First-principles data

With G0W0@r2SCAN, with spin-orbit coupling where it matters, averaged at 300 K, over all directions, we obtain for MgPdO3 (R-3) an average electron effective mass (G0W0) of 2.23 m₀.

With G0W0@r2SCAN, with spin-orbit coupling where it matters, averaged at 300 K, over all directions, we obtain for Mg3ZnInAsSe4 (R3m) (start: r²SCAN, carriers: electrons) an average electron effective mass (G0W0) of 0.14 m₀.

Calculations on Ga2GeSe (Pna2_1) (start: r²SCAN, carriers: electrons) with G0W0@r2SCAN, with spin-orbit coupling where it matters, averaged at 300 K, over all directions yield an average electron effective mass (G0W0) of 0.07 m₀.

Calculations on YTa3O6 (P-62m) (start: r²SCAN, carriers: both) with G0W0@r2SCAN, with spin-orbit coupling where it matters, averaged at 300 K, over all directions yield an average electron effective mass (G0W0) of 1.34 m₀ and a ⟨mh*⟩ (G₀W₀) of 0.75 m₀.

With G0W0@r2SCAN, with spin-orbit coupling where it matters, averaged at 300 K, over all directions, we obtain for HgTiO3 (R-3) an average electron effective mass (G0W0) of 0.63 m₀.

Calculations on cinnabar HgTe (start: r²SCAN, carriers: electrons) with G0W0@r2SCAN, with spin-orbit coupling where it matters, averaged at 300 K, over all directions yield an average electron effective mass (G0W0) of 0.27 m₀.

With G0W0@r2SCAN, with spin-orbit coupling where it matters, averaged at 300 K, over all directions, we obtain for CsBC5 (P-6m2) an average electron effective mass (G0W0) of 0.51 m₀.

Calculations on Hf3Te2Se4 (P31m) (start: r²SCAN, carriers: electrons) with G0W0@r2SCAN, with spin-orbit coupling where it matters, averaged at 300 K, over all directions yield an average electron effective mass (G0W0) of 0.51 m₀.